Computed values

## V_O–2H complex near the Si4O5N2/Si(001) interface, a-Si4O5N2 side of interface 1, d = 0.6 Å
DFT-HSE06 results
remark: one site in one model; not checked against measurements
binding energy (positive if bound) relative to 2 separate atoms of interstitial H 4.3 Å into the amorphous Si4O5N2 (Fermi level at the VBM of Si): 3.01 eV
binding energy (positive if bound) relative to 2 separate atoms of interstitial H 4.3 Å into the amorphous Si4O5N2 (Fermi level at mid-gap of Si): 4.13 eV
binding energy (positive if bound) relative to 2 separate atoms of interstitial H 4.3 Å into the amorphous Si4O5N2 (Fermi level at the CBM of Si): 3.37 eV